crystal & symmetry & case & functional & remark & result \\
\hline
Mn2FeSi & F-43m & - & DFT-r2SCAN & - & theoretical density 7.13 g/cc; decomposition energy (negative if stable) 53 meV atom⁻¹; cohesive energy Ec 4.17 eV/atom; electronic density of states at the Fermi level N(EF) 0.39 per eV per atom \\
In2SnSe & I-42d & - & Boltzmann equation in r2SCAN+rVV10 & without scattering by electrons & ratio of maximum to minimum directional lattice thermal conductivity at 300 K from the Boltzmann transport equation with the r2SCAN functional 1.10; lowest directional κL at 300 K (r2SCAN, phonon BTE) 3.70 W/m·K; r²SCAN+rVV10 κl,avg at T = 300 K 3.95 W/m·K \\
ordered Mg₀.₇₅Zn₀.₂₅S & P-43m, cubic & - & AMSET without the carriers' screening of phonons (r2SCAN's bands fitted to HSE06's, with spin-orbit coupling) & - & ratio of POP to total scattering rate for electrons in the pristine crystal at T = 900 K 96 %; AMSET peak σS² along the most favourable axis divided by σS² along the least favourable axis at equal n-type doping and 900 K 1.0; peak n-type thermoelectric power factor S²σ at 900 K along the most favorable axis, from AMSET 3.7 μW/(cm K²); AMSET n-type conductivity at 900 K for n = 10¹⁹ cm⁻³ 35 S/cm; electron mobility at n = 10¹⁹ cm⁻³ and 900 K (AMSET) 22 cm²/Vs \\
Ag₂SnSeS₂ & Cmc2₁, orthorhombic & - & DFT-HSE06 & - & computed lowest direct bandgap 1.14 eV; theoretical density 5.10 g/cc; decomposition energy (negative if stable) 1 meV atom⁻¹ \\
Nb₃W₂Mo₄ & P-3m1, trigonal & - & DFT-r2SCAN & - & V/N 16.4 Å^3/atom \\
Tb3Ni2Ga9 & Immm & - & DFT-r2SCAN & - & E_f -0.63 eV/atom \\
TiTeS & P3m1, trigonal & - & r2SCAN+D4 & - & ratio of the second-largest to the largest principal plasma energy 1; solar absorptance αs (flat surface) 55 % \\
Cu₂Al₂SeS₃ & C2, monoclinic & (20-1) surface & DFT-r2SCAN & - & E_surf 0.58 J m-2 \\
BaZnSn₃ & I4mm, tetragonal & - & r2SCAN with the coupling to phonons & - & r2SCAN Sommerfeld coefficient 6.20 mJ/(mol K²) \\
ordered ZnTe₀.₇₅Se₀.₂₅ & R3m, rhombohedral & - & DFT-r2SCAN & - & me* 0.15 m_0 \\
Ga₂Si₂O₇ & C2/c, monoclinic & - & DFT-HSE06 & - & low-frequency dielectric constant 7.3 \\
Cd₂SnGeP₄ & I-4, tetragonal & - & r2SCAN, on the structure from r2SCANh & - & ε∞ (r2SCAN) 10.65 \\
CsAuCl₄ & C2/c, monoclinic & (10-1) surface & r2SCAN+rVV10 & - & E_surf 0.17 J m-2 \\
BiInSe₃ & R3m, rhombohedral & (01-18) surface & r2SCAN+rVV10 & - & E_surf 0.41 J m-2 \\
FeIr₂ & Immm, orthorhombic & - & DFT-r2SCAN & - & E_f -0.05 eV/atom \\
Ti₄WC₅ & R-3m, rhombohedral & - & anisotropic Eliashberg theory in r2SCAN & - & r2SCAN superconducting critical temperature from the anisotropic Eliashberg equations 5.1 K \\